Computed values

r2SCAN gives InGa3Te4 (R3m) a r2SCAN high-frequency relative permittivity of 8.70. r2SCAN gives ZnBe3O4 (I-42m) a r2SCAN high-frequency relative permittivity of 3.25. r2SCAN gives ZnTa2O6 (P321) a r2SCAN high-frequency relative permittivity of 4.88. r2SCAN gives α-NaAlO2 (R-3m) a r2SCAN high-frequency relative permittivity of 2.78. r2SCAN predicts that Na3CuSe2 (R-3c) has a r2SCAN high-frequency relative permittivity of 4.10. r2SCAN gives chalcopyrite BeSiN2 a r2SCAN high-frequency relative permittivity of 4.29. r2SCAN predicts that Li2CaO2 (P6_3/mmc) has a r2SCAN high-frequency relative permittivity of 3.17. r2SCAN gives Sb2O5 (C2/c) a r2SCAN high-frequency relative permittivity of 4.45. r2SCAN predicts that Li3BiMg2O6 (Fddd) has a r2SCAN high-frequency relative permittivity of 3.61. r2SCAN predicts that LiGaSn2O6 (Pnn2) has a r2SCAN high-frequency relative permittivity of 3.85. r2SCAN predicts that HfWSe4Cl2 (C2) has a r2SCAN high-frequency relative permittivity of 7.31. r2SCAN predicts that In4Se3 (Pnnm) has a r2SCAN high-frequency relative permittivity of 12.97. r2SCAN gives CaGaAlSiN4 (P31) a r2SCAN high-frequency relative permittivity of 4.79. r2SCAN predicts that KZn2H5 (Pnma) has a r2SCAN high-frequency relative permittivity of 3.21. r2SCAN gives BeSiAs2 (Pca21) a r2SCAN high-frequency relative permittivity of 9.65. r2SCAN predicts that natisite-type Li2TiGeO5 has a r2SCAN high-frequency relative permittivity of 3.52. r2SCAN predicts that Ga16BiAs15 (I-43m) has a r2SCAN high-frequency relative permittivity of 12.43. r2SCAN gives Ca7Cd4Sb4Te5 (R-3m) a r2SCAN high-frequency relative permittivity of 8.50. r2SCAN predicts that MgCdTe2 (I-42d) has a r2SCAN high-frequency relative permittivity of 6.01. r2SCAN gives Ca2MgWO6 (P2_1/c) a r2SCAN high-frequency relative permittivity of 4.09. r2SCAN gives CaSiN2 (P212121) a r2SCAN high-frequency relative permittivity of 4.49. r2SCAN predicts that HfZrO4 (P2_12_12_1) has a r2SCAN high-frequency relative permittivity of 4.72. r2SCAN predicts that CaTh4(AsO4)6 (P1) has a r2SCAN high-frequency relative permittivity of 3.26. r2SCAN predicts that CaBAsO5 (P31) has a r2SCAN high-frequency relative permittivity of 3.00.